DFT results

crystal, space group, theory, formation enthalpy [eV atom⁻¹]
Sr₂ZrSnO₆, Fm3̄m, DFT (r2SCAN), -3.0
HfZr2Si3O12, P2, SevenNet-0 (machine-learned potential), -3.0